Calculated properties

1. CuBe3 [I4/mmm]: r2SCAN logarithmic mean energy of the phonons that couple 34.5 meV, London penetration depth without defects in r2SCAN 28 nm, coherence length without defects in r2SCAN 4760 nm, product of λ and the phonons' mean square energy in r2SCAN 792 meV²
2. LiNbSiAs [P4/nmm, No. 129]: PBEsol logarithmic mean energy of the phonons that couple 25.1 meV, London penetration depth without defects 66 nm, coherence length without defects 1464 nm, product of λ and the phonons' mean square energy 344 meV²